First-principles data

Q: What does DFT-PBEsol give for HfTi3Si3Ge [Pm]?
A: The formation enthalpy is -0.81 eV/atom.

Q: What does DFT-PBE give for Fe3Co2Ni [Cmmm] (-1% uniaxial strain along [010])?
A: The magnetic moment is 2.04 μB per atom.

Task: estimate the DFT-r2SCAN result for RuGe2 [Cmce] (ε_biax = +1% in the (001) plane).
Answer: a 11.94 Å, b 5.782 Å, cell length c 5.653 Å, calculated density 8.385 g/cm³, mean nearest-neighbor separation 2.534 Å and minimum distance from Ge to its nearest neighbors 2.471 Å

Q: What does rev-vdW-DF2 give for SnGeSe2 [Pmn2_1]?
A: The a is 4.031 Å, the b is 11.28 Å, the cell length c is 4.457 Å, the calculated density is 5.723 g/cm³ and the mean nearest-neighbor separation is 2.688 Å.

Q: What does DFT-PBE give for WMoO6 [Pmma]?
A: The formation enthalpy is -2.06 eV/atom.

Task: estimate the PET-OMat-S (machine-learned potential) result for InGaNSb [P3m1] (under biaxial strain of +1% in the (0001) plane, other dimensions fixed).
Answer: strain energy per atom 2.049 meV/atom and average in-plane normal stress (+ tensile, − compressive) 1.392 GPa

Task: estimate the DFT-PBE result for Mg2SnTiO6 [Pmm2].
Answer: calculated band gap 2.26 eV

Q: What does PET-OMAD-S (machine-learned potential) give for Sc2YN3 [C2/m]?
A: The bulk modulus B is 188 GPa.